Simulation summary

When the reaction O-H* + HfCp2Me2 → O-Hf(C5H5)2Me* + CH4 (HfCp2Me2 = bis(cyclopentadienyl)dimethylhafnium) on amorphous TiO2 with 4.1 OH per nm² (1.46 nm² cell, gas at 10 Pa) is calculated with transition-state theory on HSE06-D3(BJ)//r²SCAN+rVV10 (remark: r2SCAN+rVV10 missed its lab check on sticking probabilities; one patch of a glass that a learned potential made), the log10 of the site-normalised net rate (s⁻¹) at 150 °C, parallel reactions not considered is 4.1, the log10 of the site-normalised net rate (s⁻¹) at 250 °C, parallel reactions not considered is 4.1, the log10 of the site-normalised net rate (s⁻¹) at 350 °C, parallel reactions not considered is 4.0 and the log10 of the site-normalised net rate (s⁻¹) at 450 °C, parallel reactions not considered is 3.8.
When the reaction Ge2H6 → GeH2(GeH3)* + H* (opening one of the surface's Si-O bonds) on dried a-SiO<sub>2</sub> with strained, exposed Si sites and 1.4 free OH/nm² (1.45 nm² supercell, gas pressure 10 Pa) is calculated with transition-state theory on optB88-vdW//r²SCAN+rVV10 (remark: r2SCAN+rVV10 missed its lab check on sticking probabilities; one patch of a glass that a learned potential made; the product can fall back, so it assumes a further step that takes 1 s; the slab has a lower form), the log10 of the site-normalised net rate (s⁻¹) at 150 °C, parallel reactions not considered is -1.1, the log10 of the site-normalised net rate (s⁻¹) at 250 °C, parallel reactions not considered is -2.9, the log10 of the site-normalised net rate (s⁻¹) at 350 °C, parallel reactions not considered is -4.5 and the log10 of the site-normalised net rate (s⁻¹) at 450 °C, parallel reactions not considered is -5.6.